We ran hybrid DFT (HSE06) on a disordered solid solution of CdSn(As1−xPx)2 (x = 0.75) in I-42d, #122 and found that its computed band gap with SOC is 0.94 eV.
We ran r²SCAN+rVV10 on Na2PbPuCl8 in P2/m, #10 and found that its computed band gap with SOC is 0.36 eV.
We ran r²SCAN+rVV10 on Tl3La2DyTe6 in C2/m (remark: 4f levels left out) and found that its computed band gap with SOC is 0.95 eV and its computed min. direct gap (incl. SOC) is 1.39 eV.
When CsNpSeS in P-3m1, #164 is calculated with r²SCAN+rVV10, the computed band gap with SOC is 0.10 eV.
When NdBiI6 in C2, #5 is calculated with hybrid DFT (HSE06) (remark: 4f levels left out), the computed band gap with SOC is 2.50 eV and the computed min. direct gap (incl. SOC) is 2.64 eV.
We ran GW (G0W0 from r²SCAN) on ordered Mg0.125Cd0.875O in P3m1, #156 and found that its computed band gap with SOC is 1.53 eV.
When Na4Tb3BiS8 in R-3m, #166 is calculated with hybrid DFT (HSE06) (remark: 4f levels left out), the computed band gap with SOC is 2.93 eV.